First-principles data

| crystal | symmetry | theory | remark | result |
|---|---|---|---|---|
| trigonal NaLaEuH6 | P3 | r2SCAN meta-GGA | the crystal is unstable | ΔE for H2 release 0.74 eV per molecule |
| NaGaH2 | Pnma | r2SCAN meta-GGA | - | ΔE for H2 release 0.29 eV per molecule; mass loss as H2 in the first decomposition step 1.33 % |